Si(111), with one H on each top Si atom, then modified (added H: 3.5 per nm²), recoil ejection of SiH2 from the surface, 6.554 eV of recoil energy imparted along the outward normal to the entire SiH$_{2}$ moiety, attached via 2 Si–Si bonds with its Si lying 0.94 Å beneath the topmost atom, 1.15 nm² simulation cell, 0 K, single run
functional: r²SCAN molecular dynamics
gain in potential energy (at 8.37 fs): 0.75 eV
gain in potential energy (at 17.48 fs): 2.14 eV
gain in potential energy (at 28.77 fs): 3.72 eV
gain in potential energy (at 43.73 fs): 4.82 eV
gain in potential energy (at 65.55 fs): 5.53 eV
gain in potential energy (at 94.15 fs): 5.65 eV

chlorinated monoclinic HfO2(-111), with 2.3 terminal Cl and 6.9 bridging Cl per nm², recoil ejection of Cl from the surface, kick 25° from the outward normal at a random open azimuth to the Cl atom, which has 1 Cl-Hf bond to the surface and is outermost, 1.31 nm² cell at 0 K, one trajectory after a recoil of 6.091 eV
functional: r²SCAN molecular dynamics
remark: the fragment may still share charge with the slab where its flight was stopped
gain in potential energy (at 10.93 fs): 0.85 eV
gain in potential energy (at 21.52 fs): 1.84 eV
gain in potential energy (at 35.42 fs): 2.72 eV
gain in potential energy (at 48.72 fs): 3.25 eV
gain in potential energy (at 65.76 fs): 3.61 eV
gain in potential energy (at 83.97 fs): 3.70 eV